RPBE//rev-vdW-DF2 predicts that the reaction SiHCl3* → SiHCl2* + Cl* on Si-terminated CoSi2(111) precovered with 1.3 iPr-amd per nm² (1.49 nm² cell, iPr-amd: N,N'-diisopropylacetamidinate) has a reverse barrier referenced to the products adsorbed separately of 1.94 eV and a transition-state energy relative to the gas-phase reactant of 2.38 eV. B2GP-PLYP-D3(BJ)//ωB97X-D3(BJ) predicts that the gas-phase ion-pair formation e⁻ + Se(OiPr)2 → Se(OiPr)⁻ + OiPr⁺ (rearranged) + e⁻ (remark: not checked against measurements) has a 0 K thermochemical threshold energy of 6.32 eV.